Crystal & Symmetry & System & experiment & Theory & Result \\
\hline
Zr2CB & P4/mmm & on the lattice of Zr2CN & - & r²SCAN & DOS within ~0.2 eV of E$_F$ 0.310 states/eV per atom; average Fermi velocity 7.631 10⁵ m/s; G$_H$ 153.3 GPa; E$_{Hill}$ 388.4 GPa; C11 466.1 GPa; C12 236.4 GPa \\
In$_3$GaSbAs$_3$ & Pmm2 & - & - & PET-OMAD-S (machine-learned potential) & enthalpy of formation -0.16 eV atom⁻¹ \\
Tl$_3$NbSe$_4$ & I-43m & - & - & PBE & average volume per atom 32.5 Å³ per atom \\
KBa4P3O & I4/mcm & - & - & SevenNet-0 (machine-learned potential) & lowest Γ-point phonon frequency excluding acoustic modes (imaginary reported as negative) 42.76 cm⁻¹ \\
ordered ZnS$_{0.5}$Se$_{0.5}$ & P3m1 & - & - & HSE06@PBE & calculated band gap E$_g$ 2.61 eV \\
SeMoO$_6$ & P6/mmm & - & - & PBEsol & average volume per atom 13.7 Å³ per atom \\
InGaAlSb3 & Imm2 & +2% biaxial strain in the (100) plane & - & PBEsol & distance from Al to its farthest first-shell neighbor 2.709 Å; out-of-plane strain normal to (100) -1.168 % \\
barium ditelluride & I4/mcm & - & - & r²SCAN & effective mass of electrons 0.39 mₑ \\
Ba$_2$RuTaO$_6$ & P4/mmm & - & - & PBE & net magnetic moment μ 0.11 μ_B/atom \\
4H-ZnS & P63mc & +0.75% biaxial strain in the (0001) plane & unstrained ZnS (phase not stated): hole mass = 0.58 m_e & PBEsol+U & direction-averaged hole mass m$_h$ (harmonic mean) 0.400 mₑ \\
PtCdSeTe & P4/mmm & - & - & PET-OMAD-S (machine-learned potential) & C44 12.50 GPa; polycrystalline Poisson's ratio ν (Hill average) 0.368; aggregate compressional wave velocity V$_P$ 3.699 km/s; v$_t$ (polycrystal) 1.690 km/s; elastic-constant Debye temperature T$_D$ 203.4 K \\
Sr$_2$ZrFeO$_6$ & Fm-3m & - & - & PBE & DOS within ~0.2 eV of E$_F$ 0.370 states/eV per atom; spin polarization near the Fermi level -99.99 %; maximum local spin moment 1.682 μB \\